MnFePd₂ [P4/mmm] by r²SCAN → largest atomic moment 4.08 μB, magnetisation 0.00 T, size of the spin polarisation at Fermi level 0.00 %, lead of parallel spins over the best other order -23 meV per magnetic atom
MgHfMn₂ [Cm] by r²SCAN (remark: the magnetic order is undecided) → largest atomic moment 3.77 μB, magnetisation 0.01 T, size of the spin polarisation at Fermi level 4 %
Hf₂Mn₄CuGa₂C₃ [Cmcm] by r²SCAN (remark: the magnetic order is undecided) → largest atomic moment 2.29 μB, magnetisation 0.00 T, size of the spin polarisation at Fermi level 0.00 %, lead of parallel spins over the best other order -8 meV per magnetic atom
Y₅B₂ [P6̄m2] by r²SCAN (remark: the magnetic order is undecided) → largest atomic moment 0.38 μB, magnetisation 0.02 T, size of the spin polarisation at Fermi level 9 %, lead of parallel spins over the best other order -5 meV per magnetic atom
CoAg₆Sn [Pmmn] by r²SCAN → largest atomic moment 2.14 μB, size of the spin polarisation at Fermi level 24 %
NiHfS₃ [P2₁/m] by r2SCAN+rVV10 → largest atomic moment 1.26 μB, magnetisation 0.00 T, lead of parallel spins over the best other order -271 meV per magnetic atom
Sr₃RhO₅ [C2/c] by r²SCAN (remark: the magnetic order is undecided) → largest atomic moment 0.52 μB, magnetisation 0.09 T, size of the spin polarisation at Fermi level 100 %, lead of parallel spins over the best other order 1 meV per magnetic atom
RuSiO₄ [C2/m] by r²SCAN → largest atomic moment 0.50 μB, magnetisation 0.00 T, size of the spin polarisation at Fermi level 0.00 %, lead of parallel spins over the best other order -36 meV per magnetic atom
CoCO₃F [P1̄] by r2SCAN+U+rVV10 → largest atomic moment 2.62 μB
BaNi₂TiO₆ [Cmc2₁] by r2SCAN+U → largest atomic moment 0.96 μB, magnetisation 0.00 T, lead of parallel spins over the best other order -8 meV per magnetic atom
ZnCo₂MnO₄ [Pmc2₁] by r2SCAN+U → largest atomic moment 3.97 μB, magnetisation 0.12 T, lead of parallel spins over the best other order -98 meV per magnetic atom
CoPdSn [P4/nmm] by r²SCAN → largest atomic moment 1.79 μB, magnetisation 0.00 T, size of the spin polarisation at Fermi level 0.00 %, lead of parallel spins over the best other order -14 meV per magnetic atom